DFT-PBEsol gives CuCo (space group R-3m, #166) a V/N of 10.8 Å3/atom.
DFT-r2SCAN predicts that Mg3CdZn2Te6 (space group Pm, #6) has a V/N of 32.2 Å3/atom.
DFT-PBE predicts that Sr2TaSnO6 (space group P4/mmm, #123) (at 5 GPa) (remark: doubtful: the k-mesh, or the interpolation on it, may be too coarse) has a V/N of 13.6 Å3/atom.
MACE-MPA-0 (machine-learned potential) predicts that CuZn3O4 (space group Amm2, #38) has a V/N of 12.4 Å3/atom.